| formula | symmetry | system | functional | remark | result | measured |
|---|---|---|---|---|---|---|
| tetragonal BaHf3O9Sr2 | No. 123 | neutral Ba_Sr, 30-atom simulation cell | PBEsol | - | mean radial displacement of the defect's first coordination shell (positive outward) 0.023 Å; greatest distance moved by any host atom 0.038 Å | - |
| hexagonal N2WZr | No. 187 | - | LAK | - | DOS within ~0.4 eV of EF 0.367 states/eV per atom | - |
| wurtzite MgO | No. 186 | (11-20) face, 8.3 Å thick film | HSE06+D3(BJ) | - | computed minimum direct band gap 4.575 eV | bulk MgO (Fm-3m): band gap = 7.7 eV (direct, optical) |
| cubic ordered GaAs0.25P0.75 | No. 215 | - | GFN1-xTB (tight binding) | - | bulk modulus B 66 GPa | - |
| triclinic CaGe2O5 | - | neutral V_Ge (site 3 of 3), 32-atom simulation cell | PBE | - | mean radial displacement of the defect's first coordination shell (positive outward) 0.173 Å; greatest distance moved by any host atom 0.580 Å | - |
| orthorhombic AlLaO6Y2 | No. 36 | - | r²SCAN | - | computed electronic band gap 5.02 eV | - |
| B1 InN | - | - | PBE | doubtful | DOS within ~0.4 eV of EF 0.037 states/eV per atom | - |
| Mg2STe | Cm | under +2.4% of biaxial strain in the (11-20) plane (on the ordered crystal's own axes) | PBE | - | a-axis lattice constant 7.654 Å; unit-cell edge length b 4.226 Å; lattice parameter c 7.187 Å | - |
| tetragonal BeSe2Zn | No. 122 | (110) face, 9.7 Å thick film | HSE06@PBE | - | computed electronic band gap 3.36 eV | - |
| orthorhombic Cr2Si6W | No. 21 | (001) face, 6.4 Å thick film | LDA | doubtful | WF 4.62 eV | - |
| rhombohedral Mo3S4Se4W | No. 160 | two-dimensional structure, 2-layer slab | rVV10 | doubtful | EA 3.77 eV | - |
| tetragonal CoSe | No. 129 | two-dimensional structure, 4-layer slab | PBE+D3(BJ) | doubtful: the average over energy may be far from the value at the Fermi level itself, and can even change the other way | DOS within ~0.2 eV of EF 1.161 states/eV per atom | - |
| NbRu3Al2 | Cmmm | (010) surface, 19.1 Å film | PBE | - | DOS within ~0.2 eV of EF 0.440 states/eV per atom | - |
| trigonal ordered Ga0.5Al0.5P | No. 156 | neutral V_Al (site 2 of 3), 36-atom supercell, referenced to the pure elements | vdW-DF-cx | doubtful: it includes the strain energy of another functional's geometry | E_form 4.60 eV | - |
| rhombohedral BaO3Ti | - | - | PBEsol | - | computed widest band gap in the vicinity of the Fermi level 2.315 eV; computed HOMO-LUMO energy gap ΔEHL 2.315 eV | BaO3Ti (P4mm): band gap = 3.3 eV (n-type) |
| alpha-Sn | Fd-3m | (001) surface, 9.8 Å film, hydrogen-capped | PBEsol | - | slab thickness between the outermost non-H nuclei 8.045 Å; smallest separation between two non-hydrogen atoms 2.807 Å | - |